Within LAK, Ti on Zr's site in a stack of amorphous ZrO₂ between TiN(001) electrodes with 5.2 more O per nm² (interface #1, 2.3 Å from the electrode's outermost atomic layer, first shell of 1 N and 6 O, 8.6×10¹³/cm²) (remark: one site in one model; includes a wider rearrangement of the stack; only its sign was checked against measurements) is found to have a shift of the electron barrier (positive if the effective work function rises) of 0.03 eV.
Within rev-vdW-DF2, the band of the symmetric C-H stretch of CH2 bonded to C and three Ru (one mode per cell) at the reacting site after the step ZnEt2 → ZnEt* + Et* on bare Ru(0001) (1.0 nm² cell) (remark: not checked against measurements; the product may have lower forms) is found to have an infrared intensity (per cell, field normal to the surface) of 2.0 km/mol.
An O atom (bonded to 1 Al at 1.77 Å and 3 Zr at 2.00 to 2.72 Å; 2.2 Å from the defect's centre; 0.3 Å into the amorphous ZrO2 from the interface) at an O vacancy (charge 0; 0.5 Å into the amorphous Al2O3 from the interface) in a stack of amorphous ZrO2 on amorphous Al2O3 was studied in r2SCAN ΔSCF on HSE06 geometries (remark: atoms' shifts narrowly missed their lab check; one small model of the interface), where its core-level O 1s binding-energy shift (relative to the mean line inside the amorphous ZrO2 without the defect) equals 0.77 eV.
an N dangling bond backed by two Si, with the N replaced by S, near the interface of Si₃N₄ on polar GaN (depth 2.7 Å in a-Si₃N₄ from interface 1 with the Ga face (0001) of GaN) was studied in HSE06 (remark: one site in one model; a metastable level; the glass itself may hold the carrier; this method missed its lab check), where its transition level above valence band of GaN (+1/0) equals 0.66 eV.
Within HSE06 on r2SCAN geometries, an In atom (bonded to 5 O; 2.75 Å from the defect) at interstitial H (charge -1; as H on metal; nearest metals Zn at 1.7 Å, In at 2.0 Å, In at 2.8 Å, Zn at 3.1 Å and Ga at 3.4 Å) in amorphous InGaZnO_x (In/Ga/Zn molar ratio 1/1/2) (remark: such values missed their lab check, which had only other elements; a learned potential made the glass; usually not the lowest form at this charge; the sign means little, as η is near 1) is found to have a quadrupole coupling C_Q of ¹¹⁵In of -221 MHz.
Within PBEsol on HSE06 geometries, an N vacancy (charge -1; 5.3 Å into the amorphous Si3N4 from the interface at the N face (000-1) of Al0.25Ga0.75N; nearest its centre are Si at 1.3 Å, Si at 1.8 Å and Si at 1.9 Å) in a stack of polar-oriented Al₀.₂₅Ga₀.₇₅N with Si₃N₄ overlayers (remark: atoms' shifts narrowly missed their lab check; one small model of the interface) is found to have an initial-state N 1s binding-energy shift caused by the defect (one atom 2.7 Å from the defect's centre, the higher in value of 2 sorts there) of -0.21 eV, an initial-state N 1s binding-energy shift caused by the defect (one atom 2.8 Å from the defect's centre, the lower in value of 2 sorts there) of -0.63 eV, an initial-state N 1s binding-energy shift caused by the defect (one atom 2.8 Å from the defect's centre, the higher in value of 2 sorts there) of -0.19 eV, an initial-state Si 2p binding-energy shift caused by the defect (one atom 2.9 Å from the defect's centre, the lower in value of 2 sorts there) of -0.70 eV, an initial-state Si 2p binding-energy shift caused by the defect (one atom 2.9 Å from the defect's centre, the higher in value of 2 sorts there) of -0.51 eV and an initial-state N 1s binding-energy shift caused by the defect (one atom 2.9 Å from the defect's centre) of -0.94 eV.
Within LAK on r2SCAN geometries, a Ga atom (bonded to 5 O; 3.31 Å from the defect) at an O vacancy with one H 3.9 Å away (charge -1; as H on metal; the missing O was bonded to 2 Ga and 2 Zn; the metals nearest to the vacant site are Ga at 1.4 Å, Ga at 1.7 Å, Ga at 2.1 Å, Ga at 3.0 Å and Ga at 3.6 Å) in amorphous gallium-zinc oxide (5:1 Ga:Zn) (remark: such values missed their lab check; a learned potential made the glass; metals trap two of the electrons) is found to have a quadrupole coupling C_Q of ⁷¹Ga of -31.0 MHz.
An F atom (in C4F5; bonded to C; F-C 1.38 Å; one of 2 alike) of reacted hexafluorobutadiene (split into C4F5 (on Hf and O) and F (on Hf)) on bare monoclinic HfO2(-111) (coverage 0.76 per nm²) was studied in HSE06 ΔSCF on r2SCAN+rVV10 geometries (remark: not checked against measurements; other products may be lower), where its core-level F 1s binding-energy shift (relative to F bonded to C in gaseous C4F6, F-C 1.31 Å) equals -2.77 eV.
Within HSE06, the Ti interstitial embedded within the layer of free-standing monolayer TiS₃ (remark: a charge is only barely stable) is found to have a highest stable charge of 2 e and a lowest stable charge of 0.00 e.
An O atom (bonded to 3 In and 2 Zn; to 3 In and 1 Zn without the defect; 3.93 Å from the defect) at an O vacancy (charge +2; the missing O was bonded to 2 In and 2 Zn; nearest metals Zn at 2.0 Å, In at 2.2 Å, Zn at 2.3 Å, In at 2.4 Å and In at 3.6 Å) in amorphous indium-zinc oxide (2:1 In:Zn) was studied in r2SCAN (remark: not checked against measurements; a learned potential made the glass; includes a lasting rearrangement of the glass; without the cell's charged background, about 0.2 eV higher per unit of positive charge; with the core hole its sign may differ), where its initial-state O 1s binding-energy shift (relative to its element's mean in the defect-free film) equals 0.01 eV and its initial-state O 1s binding-energy shift (relative to the same atom without the defect) equals -0.16 eV.
(2̄01) cleavage of Ga₂O₃ in C2/m, No. 12 (β-Ga2O3 structure, b < c < a, β = 104°, cleaved between atomic layers 1.07 Å apart, both surfaces Ga-terminated) was studied in r2SCAN, where its largest atomic magnetic moment (at a rigid opening of 3.6 Å) equals 0.14 μB and its largest atomic magnetic moment (rigidly separated, far apart) equals 0.18 μB.
Within PBEsol, random substitution of molybdenum by sulfur in Mo in Im3̄m, No. 229 (N_defects/N_sites = 3.0/100) is found to have a density of states at the Fermi level of 0.62 states/(eV atom).
Within HSE06 on r2SCAN geometries, a Ga atom (bonded to 4 O; to 5 O without the defect; 2.23 Å from the defect) at an O vacancy (charge +2; the missing O was bonded to 1 In and 3 Ga; nearest metals Ga at 2.2 Å, Ga at 2.3 Å, Ga at 2.3 Å, In at 2.7 Å and Ga at 3.0 Å) in amorphous indium-gallium oxide (1:1 In:Ga) (remark: such values missed their lab check; a learned potential made the glass) is found to have a quadrupole coupling C_Q of ⁷¹Ga of -16.5 MHz.
Within HSE06, nickel replacing titanium (Ni_Ti) in rutile (TiO₂) (charge +1, spin 1/2, about C1 symmetry, nucleus: O with 1 Ni at 1.88 Å and 2 Ti at 1.90 to 2.10 Å, 2.6 Å from the atom with the most spin) (remark: this charge is never the stable one; the ground state is unsure) is found to have a net p spin on the atom (in its PAW sphere) of 0.026 electrons.
the ZrSSe/PtSe₂ heterobilayer (ZrSSe on top, ordered Se-Zr-S from the bottom) under interlayer sliding from AbC AcB to AbC BaC stacking (anion positions in capital letters, lowest plane first, strained to remove the lattice mismatch) was studied in rev-vdW-DF2 (remark: not checked against measurements), where its lattice constant equals 3.713 Å, its change in the electrostatic potential step (vacuum above minus below) equals -162.7 mV and its switchable 2D polarization (half the magnitude of the change in the vertical dipole per area) equals 0.720 pC/m.
the homogeneous gas-phase protolytic reaction between W(CH₃O)₂Br₃ and CH₃OH producing W(CH₃O)₃Br₂ and HBr was studied in ωB97M-V//ωB97X-D3(BJ), where its Eckart tunneling factor at the highest transition state (100 °C) equals 1, its Eckart tunneling factor at the highest transition state (200 °C) equals 1, its Eckart tunneling factor at the highest transition state (300 °C) equals 1 and its Eckart tunneling factor at the highest transition state (400 °C) equals 1.